Calculated properties

r²SCAN-D4//ωB97X-D3(BJ) gives the gas-phase ligand exchange MoO2(acac)2 + SiH2Cl2 → MoO2(acac)Cl + SiH2ClOC(CH3)(CHC(CH3)(O)) (acac: acetylacetonate) (remark: not checked against measurements) a 298 K reaction enthalpy of 30.8 kJ/mol.
r²SCAN-D4//ωB97X-D3(BJ) gives the gas-phase proton-transfer reaction GeH₄ + H₂O₂ → GeH₃OOH + H₂ a 298 K reaction enthalpy of -18.2 kJ/mol.
CCSD(T)//ωB97X-D3(BJ) predicts that the ligand-exchange pathway from RuOF₄ + Al(CH₃)₂Cl to RuOClF₃ + Al(CH₃)₂F in the gas phase (remark: not checked against measurements) has a 298 K reaction enthalpy of -71.1 kJ/mol.
PBE0-D3(BJ)//ωB97X-D3(BJ) predicts that the gas-phase proton-transfer reaction Si(OCH₃)₄ + HBr → SiBr(OCH₃)₃ + CH₃OH has a 298 K reaction enthalpy of 9.0 kJ/mol.
PW6B95-D3(BJ)//ωB97X-D3(BJ) predicts that the gas-phase proton-transfer reaction Ta(CH₃)Cl₄ + HCl → TaCl₅ + CH₄ (remark: the same calculation in ωB97M-V missed its lab check on transition metals' reaction enthalpies) has a 298 K reaction enthalpy of -136.6 kJ/mol.
PBE0-D3(BJ)//ωB97X-D3(BJ) gives the gas-phase insertion WH2Cp2 + SiHCl → WH(SiH2Cl)Cp2 (remark: the same calculation in ωB97M-V missed its lab check on transition metals' reaction enthalpies) a 298 K reaction enthalpy of -261.1 kJ/mol.
PBE0-D3(BJ)//ωB97X-D3(BJ) predicts that the gas-phase abstraction Al(CH3CH(CH3)O)(CH3)2 + NH2 → Al(CH3CH(CH3)O)(CH2)(CH3) + NH3 has a 298 K reaction enthalpy of -32.1 kJ/mol.
ωB97M-V//ωB97X-D3(BJ) gives the gas-phase proton-transfer reaction TaBr₅ + H₂O₂ → Ta(OOH)Br₄ + HBr (remark: this method missed its lab check on transition metals' reaction enthalpies) a 298 K reaction enthalpy of -28.3 kJ/mol, a Gibbs free energy of reaction at 100 °C and 1 bar of -23.2 kJ/mol, a Gibbs free energy of reaction at 200 °C and 1 bar of -22.3 kJ/mol, a Gibbs free energy of reaction at 300 °C and 1 bar of -21.6 kJ/mol and a Gibbs free energy of reaction at 400 °C and 1 bar of -21.1 kJ/mol.
CCSD(T)//ωB97X-D3(BJ) gives gas-phase silyl group transfer between BBr₃ and SiHCl₃ producing BBr₂SiCl₃ and HBr (remark: not checked against measurements) a 298 K reaction enthalpy of 72.3 kJ/mol.
CCSD(T)//ωB97X-D3(BJ) predicts that the ligand-exchange pathway from AlH(C₂H₅)(CH₃) + Zn(C₂H₅)₂ to AlH(C₂H₅)₂ + Zn(C₂H₅)(CH₃) in the gas phase (remark: not checked against measurements) has a 298 K reaction enthalpy of -0.3 kJ/mol.
ωB97M-V//ωB97X-D3(BJ) gives the gas-phase protolysis MoH2(EtCp)2 + HCl → MoH(EtCp)2Cl + H2 (remark: this method missed its lab check on transition metals' reaction enthalpies) a 298 K reaction enthalpy of -53.8 kJ/mol, a Gibbs free energy of reaction at 100 °C and 1 bar of -42.7 kJ/mol, a Gibbs free energy of reaction at 200 °C and 1 bar of -39.9 kJ/mol, a Gibbs free energy of reaction at 300 °C and 1 bar of -37.2 kJ/mol and a Gibbs free energy of reaction at 400 °C and 1 bar of -34.7 kJ/mol.
PW6B95-D3(BJ)//ωB97X-D3(BJ) gives the gas-phase proton-transfer reaction RuH₂(PF₃)₄ + HCl → RuHCl(PF₃)₄ + H₂ (remark: the same calculation in ωB97M-V missed its lab check on transition metals' reaction enthalpies) a 298 K reaction enthalpy of -19.6 kJ/mol.
CCSD(T)//ωB97X-D3(BJ) gives the gas-phase proton-transfer reaction Sn(CH₃O)₂Cl₂ + CH₃OH → Sn(CH₃O)₃Cl + HCl a 298 K reaction enthalpy of 52.0 kJ/mol.
PBE0-D3(BJ)//ωB97X-D3(BJ) predicts that the gas-phase protolysis TaH2(NH2)Cp2 + NH3 → TaH(NH2)2Cp2 + H2 (remark: the same calculation in ωB97M-V missed its lab check on transition metals' reaction enthalpies) has a 298 K reaction enthalpy of 23.8 kJ/mol.
PW6B95-D3(BJ)//ωB97X-D3(BJ) predicts that the gas-phase silylation TaH3Cp2 + SiH4 → TaH3(SiH3)Cp + CpH (remark: not checked against measurements) has a 298 K reaction enthalpy of 268.3 kJ/mol.
ωB97M-V//ωB97X-D3(BJ) gives the gas-phase protolysis Ru(CH3)Cp(CO)2 + HCOOH → Ru(HCOO)(CH3)(CO)2 + CpH (remark: this method missed its lab check on transition metals' reaction enthalpies) a 298 K reaction enthalpy of 98.2 kJ/mol, a Gibbs free energy of reaction at 100 °C and 1 bar of 93.9 kJ/mol, a Gibbs free energy of reaction at 200 °C and 1 bar of 92.4 kJ/mol, a Gibbs free energy of reaction at 300 °C and 1 bar of 91.0 kJ/mol and a Gibbs free energy of reaction at 400 °C and 1 bar of 89.5 kJ/mol.
ωB97M-V//ωB97X-D3(BJ) gives the gas-phase proton-transfer reaction W(CH₃)₅(OH) + H₂O → W(CH₃)₄(OH)₂ + CH₄ (remark: this method missed its lab check on transition metals' reaction enthalpies) a 298 K reaction enthalpy of -125.6 kJ/mol, a Gibbs free energy of reaction at 100 °C and 1 bar of -120.0 kJ/mol, a Gibbs free energy of reaction at 200 °C and 1 bar of -118.4 kJ/mol, a Gibbs free energy of reaction at 300 °C and 1 bar of -116.7 kJ/mol and a Gibbs free energy of reaction at 400 °C and 1 bar of -115.0 kJ/mol.
ωB97M-V//ωB97X-D3(BJ) predicts that the ligand-exchange pathway from WH₃Cl₂ + SiH₄ to WH₄Cl + SiH₃Cl in the gas phase (remark: not checked against measurements; strong spin-orbit coupling is left out) has a 298 K reaction enthalpy of 62.6 kJ/mol, a Gibbs free energy of reaction at 100 °C and 1 bar of 55.5 kJ/mol, a Gibbs free energy of reaction at 200 °C and 1 bar of 53.4 kJ/mol, a Gibbs free energy of reaction at 300 °C and 1 bar of 51.2 kJ/mol and a Gibbs free energy of reaction at 400 °C and 1 bar of 49.0 kJ/mol.
PW6B95-D3(BJ)//ωB97X-D3(BJ) predicts that the gas-phase proton-transfer reaction TaHF₄ + H₂ → TaH₂F₃ + HF (remark: the same calculation in ωB97M-V missed its lab check on transition metals' reaction enthalpies) has a 298 K reaction enthalpy of 175.2 kJ/mol.
PBE0-D3(BJ)//ωB97X-D3(BJ) gives the ligand-exchange pathway from Ti(CH₃)Cl₃ + SiCl₄ to TiCl₄ + SiCl₃CH₃ in the gas phase (remark: not checked against measurements) a 298 K reaction enthalpy of -88.3 kJ/mol.
PW6B95-D3(BJ)//ωB97X-D3(BJ) predicts that the ligand-exchange pathway from TaH₃(CH₃O)₂ + BH₃ to TaH₄(CH₃O) + BH₂OCH₃ in the gas phase (remark: not checked against measurements) has a 298 K reaction enthalpy of 50.8 kJ/mol.
r²SCAN-D4//ωB97X-D3(BJ) gives the gas-phase abstraction Nb((CH3)3CN)(N(CH3)2)3 + OH → Nb(CH3C(CH2)(CH3)N)(N(CH3)2)3 + H2O (remark: the same calculation in ωB97M-V missed its lab check on transition metals' reaction enthalpies) a 298 K reaction enthalpy of -68.7 kJ/mol.
PBE0-D3(BJ)//ωB97X-D3(BJ) gives the gas-phase proton-transfer reaction PtF₆ + HCOOH → Pt(HCOO)F₅ + HF (remark: the same calculation in ωB97M-V missed its lab check on transition metals' reaction enthalpies; strong spin-orbit coupling is left out) a 298 K reaction enthalpy of -76.7 kJ/mol.
r²SCAN-D4//ωB97X-D3(BJ) predicts that the gas-phase reaction WCl5 + Si(OSiH3)3 → WCl4 + SiCl(OSiH3)3 (second reactant: a molecular model of an E′ centre, which is a threefold Si with an unpaired electron; surface modeled: silica) (remark: not checked against measurements; strong spin-orbit coupling is left out) has a 298 K reaction enthalpy of -215.8 kJ/mol.